DFT results

We ran DFT-PBE on Hf$_{2}$Ta$_{5}$N$_{7}$ (space group C2/m) and found that its mean distance d$_{avg}$ of the 6 nearest atoms from the Ta site is 2.223 Å.